Computed values

MACE-MPA-0 (machine-learned potential) run on tetragonal ordered Hf0.5Zr0.5GeO4 (I-4) finished: elastic modulus C44 = 72.73 GPa, maximum zone-centre vibrational frequency of the computational cell = 728.9 cm^-1, ν_VRH = 0.312, vL (polycrystal) = 6.869 km s⁻¹, shear sound speed (polycrystalline) = 3.591 km s⁻¹, elastic Debye temperature θD = 542.6 K
DFT-r2SCAN run on tetragonal CoFeNi6 (P4/mmm), neutral Ni vacancy (V_Ni) (next to 2 Co, 2 Fe and 8 Ni), 32 atoms/cell finished: electronic DOS in a window of about ±0.4 eV centered on the Fermi energy = 0.792 states/eV per atom, spin polarization P close to the Fermi level = -65.86 %, cell spin magnetic moment = 36.86 μ_B, largest single-site spin moment (m_max) = 3.165 μ_B